Pd3Au2Sn2 (No. 166) | r2SCAN meta-GGA | unscreened plasma energy of free electrons: 6.49 eV | least unscreened plasma energy over polarisations: 5.24 eV | lowest plasmon: 11.84 eV | plasmonic quality −ε1/ε2 at 633 nm: 0.22 | sunlight absorbed by an opaque piece: 33 % | daylight through a 10 nm film: 29 %
Y3Mg2Ir2PdZn (No. 38) | r2SCAN meta-GGA | unscreened plasma energy of free electrons: 3.39 eV | least unscreened plasma energy over polarisations: 3.03 eV | lowest plasmon: 13.02 eV | plasmonic quality −ε1/ε2 at 633 nm: 0.35 | sunlight absorbed by an opaque piece: 38 % | daylight through a 10 nm film: 26 %